DFT results

We ran PET-MAD-S 1.6 (machine-learned potential) on zinc-blende AlP and found that its volume is 20.5 Å³ per atom.
When Zn4SeS3 (space group P-43m, no. 215) is calculated with PBEsol, the length of lattice vector a is 5.429 Å, the calculated density is 4.533 g/cm³, the mean NN distance is 2.341 Å, the shortest S nearest-neighbour distance is 2.330 Å and the maximum first-shell bond length around sulfur is 2.330 Å.
We ran PBEsol on TaKO3 (space group Pm-3m, no. 221) (-1% biaxial strain in the (001) plane) (remark: doubtful) and found that its lowest optical-branch frequency at the BZ center (negative for an imaginary mode) is -91.09 cm⁻¹.
We ran PBEsol on Nb3WNi4Si4 (space group Pm) (on the lattice of Nb3WPd4Si4) and found that its density of states N(E) averaged over approximately EF ± 0.4 eV is 0.628 states/eV per atom.
When Zn3CdO4 (space group Cm, no. 8) (+2% uniaxial strain along [100]) is calculated with PBE+D3(BJ), the orientationally averaged effective hole mass (harmonic average) is 0.301 m₀.
When AuB3P3 (space group Pm, no. 6) is calculated with LDA, the volume is 16.0 Å³ per atom.
We ran PET-MAD-S 1.6 (machine-learned potential) on SnZrPb2O6 (space group I4/m, no. 87) (at 8 GPa) and found that its volume is 13.2 Å³ per atom.
We ran MACE-MPA-0+D3(BJ) (machine-learned potential) on Na3AgO2 (space group R-3m, no. 166) and found that its lowest optical-branch frequency at the BZ center (negative for an imaginary mode) is -106.3 cm⁻¹.
When RuSrO3 (space group Cmcm, no. 63) (at 5 GPa) is calculated with r2SCAN+rVV10, the DOS at EF is 0.368 states/eV per atom.
We ran r2SCAN on a 2D sheet of WTaSe2S2 and found that its mean NN distance is 2.465 Å, its thickness d from the bottommost to the topmost atom is 3.420 Å, its length of lattice vector a is 3.336 Å, its b is 5.778 Å and its ⟨d⟩ from the W site to its 6 NNs is 2.488 Å.
When Ge3Si3N8 (space group P-6, no. 174) is calculated with PET-OMat-S (machine-learned potential), the volume is 11.6 Å³ per atom.
We ran r2SCAN on BaCoCO2 (space group P4/mmm) and found that its density of states N(E) averaged over approximately EF ± 0.2 eV is 0.513 states/eV per atom, its spin polarization near the Fermi level is -46.64 % and its largest local spin magnetic moment μ_spin is 1.405 μ_B.
We ran PBE on GeSi5C5Sn (space group R3, no. 146) (-2% biaxial strain in the (0001) plane) and found that its volume is 12.4 Å³ per atom.
When AlB2P3 (space group P-3m1, no. 164) is calculated with PBE+D3(BJ), the density of states N(E) averaged over approximately EF ± 0.4 eV is 0.242 states/eV per atom.
When Al3In5N8 (space group C2/m, no. 12) (+0.5% biaxial strain in the (010) plane) is calculated with r2SCAN, the maximum first-shell bond length around nitrogen is 2.346 Å and the strain along the (010) plane normal is -0.282 %.
We ran PBEsol on Cu2NiCoTi4 (space group P4mm, no. 99) (+3.6% biaxial strain in the (110) plane) and found that its magnetic moment is 0.14 μB per atom.